DFT results

Calculations on an O atom (bonded to 3 In and 1 Ga; 3.76 Å from the defect) at an O vacancy (charge 0; the missing O was bonded to 2 In and 1 Ga; nearest metals Ga at 1.5 Å, In at 1.8 Å, In at 2.4 Å, Zn at 3.2 Å and Zn at 3.2 Å) in non-crystalline InGaZnO₄ formed by cooling at 3 kelvin per picosecond with LAK on r²SCAN geometries (remark: such values missed their lab check; a learned potential made the glass) yield a C_Q(¹⁷O) of -2.40 MHz.
With r²SCAN+rVV10, we obtain for H₂S on α-cristobalite SiO₂ (101) with 4.9 Si-H groups per square nanometre (adsorbed without dissociation, 0.61/nm²) (remark: not checked against measurements) an E_slab+ads − E_slab − E_ads,free of -0.22 eV.